amorphous HfO2 with 6.7 OH per nm², then modified (added HCl: 0.8 per nm²), recoil ejection of H2O from the surface, 1.19 nm² cell, 0 K, one simulation of a 1.911 eV kick along the outward normal to the whole H2O unit, which is anchored by 1 O-Hf bond and whose O sits 0.73 Å below the top atom | r2SCAN molecular dynamics (remark: may be off, as the trajectory didn't conserve energy well; a learned potential made the glass) | highest force resisting detachment of H2O from the surface: 1.34 eV/Å | Δz of H2O at F_max: 0.56 Å | off-normal angle of the H2O trajectory as it gets clear of the surface: 23 ° | translational kinetic energy of H2O parallel to the surface at the moment of escape: 0.04 eV | rotational and vibrational kinetic energy of H2O on leaving the surface: 0.02 eV | slab KE as the H2O fragment clears the surface: 0.18 eV